## second intermediate in the aqueous cleavage of the P-O bond of PO(OH)2-OPO(OH)2 (a cluster model of phosphosilicate glass) by HF with H3O⁺, 3 further explicit waters, etchant at 1 mol/L, its parts already together, associative path; at this point: adduct
ωB97M-V/SMD//B3LYP-D4 results
P-O Wiberg bond order (bond to the leaving group): 0.57
intrinsic atomic orbital charge on the central P: 2.29 e
intrinsic atomic orbital charge on the leaving O: -0.95 e
P-F Wiberg bond order (new bond): 0.52

## rhombohedral Bi2Te3 (space group R-3m), F on Te's site, on the 3a site with 6 Bi neighbours at a mean 3.27 Å
r2SCAN+rVV10 with HSE06 band edges results
remark: spin-orbit coupling matters here, and is left out; this method missed its lab check
transition level above valence band (+1/-1): 0.69 eV
transition level below conduction band (+1/-1): 0.16 eV

## zirconium nitride (space group No. 225), Zr vacancy diffusion, self-diffusion
optB86b-vdW on r2SCAN geometries results
remark: not checked against measurements; activation energies built on it missed their lab check
migration barrier (in all three dimensions): 4.50 eV

## atom of aluminum replacing scandium at the coincidence interface joining the (111) face of Al3Sc to the (0001) face of ruthenium, one antisite atom per 0.87 nm², matched at 3:13 surface cells, rotated by 16.1°, Ru strained by 2.7% and 2.7%
DFT (r2SCAN) results
remark: this method missed its lab check; an idealized interface, with no sites tried inside the Ru; the conductor would break within itself first
Rice-Wang change in the work of separation per antisite atom (negative if embrittling) (antisite atom on the Al3Sc fracture surface): 0.59 eV
change in the work of separation per area (antisite atom on the Al3Sc fracture surface): 0.11 J/m²